Simulation summary

crystal & symmetry & method & remark & result \\
\hline
KCl(100)/YBO3(100) junction & - & r²SCAN+rVV10 with HSE06 band edges & - & E_v(KCl) - E_v(YBO3) -0.623 eV; E_c(KCl) - E_c(YBO3) -1.15 eV \\
In0.5625Al0.4375As0.9375P0.0625/Zn0.875Mg0.125S0.375Te0.625 on InAs0.3125P0.6875(110) & - & HSE06+SOC & - & E_v(In0.5625Al0.4375As0.9375P0.0625) - E_v(Zn0.875Mg0.125S0.375Te0.625) 0.201 eV; calculated bandgap of In0.5625Al0.4375As0.9375P0.0625 1.19 eV; calculated bandgap of Zn0.875Mg0.125S0.375Te0.625 1.77 eV \\
Co3Cr/a-HfO2 & - & r2SCAN meta-GGA & a learned potential made the glass & vacuum WF of the gate electrode with the dielectric removed 4.25 eV; unrelaxed W_sep 2.23 J/m² \\
PbBi2Te4/In2Se3-tet heterobilayer & - & r²SCAN+rVV10 & - & E_b 12.6 meV/Å²; interlayer distance 3.58 angstrom; potential step due to the interface dipole -0.00539 eV \\
film of Pt(111) on ThS2(001) & - & r²SCAN+rVV10 with HSE06 band edges & this method failed a lab check: a barrier's change between two metals on one substrate & electron Schottky barrier 0.675 eV; hole Schottky barrier 0.973 eV \\
Ru on AlAs(001) & - & r2SCAN meta-GGA & - & interface energy 1.34 J/m² \\
film of Zn2SnO4(001) [spinel (100)] on KBr(110) & - & r²SCAN+rVV10 & - & work of separation per unit area 0.520 J/m²; shortest interatomic distance across the interface 2.54 angstrom; interface dipole potential step ΔV 0.542 eV \\
CaMg2Sb2(10-11)/Sb2Te2Se(0001) junction & - & r²SCAN+rVV10 with HSE06 band edges & - & E_v(CaMg2Sb2) - E_v(Sb2Te2Se) 0.661 eV; E_c(CaMg2Sb2) - E_c(Sb2Te2Se) 1.63 eV \\
NaNiSbO4 & P2/c & r2SCAN meta-GGA & - & first-stage gravimetric Al uptake capacity 7.4 % \\
OsRe/a-HfSiO4 & - & r²SCAN with HSE06 band edges & a learned potential made the glass; doubtful & hole Schottky barrier 4.17 eV \\
Ga2GeO5 & Pnnm & HSE06 with spin-orbit coupling where it matters, at 300 K & - & electron density-of-states effective mass (HSE06) 0.32 m_e \\
AlOCl/BiClTe heterobilayer & - & r²SCAN+rVV10 with HSE06 band edges & this method failed a lab check: barrier for holes & E_v(BiClTe) - E_v(AlOCl) 2.95 eV \\
CdIn3 & P63/mmc & r2SCAN meta-GGA & - & magnetic moment per atom 0.00 μB per atom \\
film of LaCuO2(01-12) on Cu2CdSiTe4(001) & - & r²SCAN+rVV10 & - & work of separation per unit area 0.689 J/m²; shortest interatomic distance across the interface 1.96 angstrom; interface dipole potential step ΔV -0.929 eV \\
film of Na(110) on Nb5Si3(100), coincidence cell 4 & - & r²SCAN+rVV10 & - & work of separation per unit area 1.37 J/m²; shortest interatomic distance across the interface 2.90 angstrom; contact potential difference Φ(Na) − Φ(Nb5Si3) -1.47 eV \\
Cmcm BaPd(010) on Pnma CoB(110) & - & r²SCAN+rVV10 & - & work of separation per unit area 2.29 J/m²; shortest interatomic distance across the interface 2.05 angstrom; contact potential difference Φ(BaPd) − Φ(CoB) -3.21 eV \\
P6222 NbSi2(10-10) on P4/nmm CaHCl(001) & - & r²SCAN+rVV10 with HSE06 band edges & this method failed a lab check: a barrier's change between two metals on one substrate & electron Schottky barrier 1.17 eV; hole Schottky barrier 3.75 eV \\
orthorhombic SrZrO3(001)/TiCoSb(110) junction & - & r²SCAN+rVV10 with HSE06 band edges & - & E_v(SrZrO3) - E_v(TiCoSb) -3.52 eV; E_c(SrZrO3) - E_c(TiCoSb) 0.388 eV \\
Cu2GeS3(010)/Cu3VS4(110) junction & - & r²SCAN+rVV10 with HSE06 band edges & - & E_v(Cu2GeS3) - E_v(Cu3VS4) -0.0319 eV; E_c(Cu2GeS3) - E_c(Cu3VS4) -0.804 eV \\
film of CaF2(111) on ZnO(0001)A & - & r²SCAN+rVV10 & - & work of separation per unit area 0.864 J/m²; shortest interatomic distance across the interface 2.03 angstrom; interface dipole potential step ΔV 2.14 eV \\
film of NaF(100) on cubic CdSe(110) & - & r²SCAN+rVV10 & - & work of separation per unit area 0.216 J/m²; shortest interatomic distance across the interface 2.39 angstrom; interface dipole potential step ΔV -1.84 eV \\
AlSi on amorphous HfSiO4 & - & r2SCAN meta-GGA & a learned potential made the glass; this method failed a lab check: effective work function on HfO₂ & eWF 3.91 eV \\
Cmc21 Ag2GeS3(010) on P63/mmc WSe2(0001) & - & r²SCAN+rVV10 & - & work of separation per unit area 0.304 J/m²; shortest interatomic distance across the interface 3.25 angstrom; interface dipole potential step ΔV 0.141 eV \\
film of AgCd2GaS4(100) on SnO2(110) & - & r²SCAN+rVV10 & - & work of separation per unit area 1.08 J/m²; shortest interatomic distance across the interface 1.92 angstrom; interface dipole potential step ΔV -0.449 eV \\